{"compound": "WNb2", "space_group": "P-1", "method": "MACE-MPA-0 (machine-learned potential)", "atomic volume [Å³ per atom]": 17.4}